At the HSE06 level, C on Si's site with added F near the interface of SiO2 on the polar faces of 4H-SiC (5.8 Å into the 4H-SiC from interface 1, the Si face, (0001), of 4H-SiC against SiO2) (remark: one site in one model; this method missed its lab check) shows an E$_{t}$ − E$_{v}$ (+1/-1), 4H-SiC of 1.75 eV.
According to r2SCAN, an In atom (bonded to 6 O at 2.12 to 2.36 Å) (the lower in coupling of 2 such) in amorphous In-Ga oxide (In:Ga = 3:1) (defect-free, quenched sample 6) (remark: such values missed their lab check, which had only other elements; a learned potential made the glass) has a ¹¹⁵In NQCC (C_Q) of -152 MHz and an asymmetry parameter η of the electric field gradient tensor of 0.69.